Q: What does DFT-r2SCAN give for Ca$_{2}$SSe in R3m, #160?
A: The volume is 25 Å³/atom.

Task: estimate the DFT-PBEsol result for Y4Se3O4 in Amm2.
Answer: volume 18 Å³/atom

Task: estimate the DFT-PBEsol result for rubidium nitride (RbN$_{3}$) in P4/mmm, #123.
Answer: volume 19 Å³/atom

Task: estimate the AM05 result for ZrCuAg intermetallic in I4mm, #107.
Answer: volume 17 Å³/atom

Task: estimate the PET-MAD-S 1.6 (machine-learned potential) result for tungsten sulfide (WS$_{3}$) in P4/ncc, #130 (remark: doubtful: it relaxed to a cell whose proportions differ from the given one's by over 8%).
Answer: volume 23 Å³/atom

Q: What does DFT-r2SCAN give for CaPd2Sn in C2/m?
A: The volume is 21 Å³/atom.

Q: What does DFT-r2SCAN give for magnesium sulfide (MgS$_{2}$) in Pa$\bar{3}$, #205 ((001) plane strained biaxially by +1%)?
A: The volume is 19 Å³/atom.

Q: What does HISS+SOC give for Nb$_{2}$Pt intermetallic in I4/mcm, #140 ((001) plane strained biaxially by +1.6%)?
A: The volume is 18 Å³/atom.

Task: estimate the DFT (LDA) result for ZrMoSe$_{2}$Te$_{2}$ in P3m1, #156.
Answer: volume 23 Å³/atom

Q: What does r²SCAN+rVV10 give for ScCu4In in F-43m?
A: The volume is 14 Å³/atom.

Q: What does DFT-r2SCAN give for Sc$_{3}$P$_{2}$Se in Immm, #71?
A: The volume is 19 Å³/atom.

Task: estimate the DFT (LDA) result for cesium sodium phosphide (Cs$_{2}$NaP) in P6$_{3}$/mmc, #194 (remark: doubtful: it relaxed to a cell whose proportions differ from the given one's by over 8%).
Answer: volume 34 Å³/atom

Q: What does DFT-HSE06 give for Zn3TeN4 in I-42m?
A: The volume is 13 Å³/atom.

Task: estimate the DFT-PBEsol result for BaPtZn in P63/mmc.
Answer: volume 25 Å³/atom

Q: What does DFT-PBEsol give for LuAgOS in Cmme, #67?
A: The volume is 17 Å³/atom.

Q: What does DFT-PBEsol give for scandium hafnium nitride (ScHfN$_{2}$) in P4/mmm, #123?
A: The volume is 11 Å³/atom.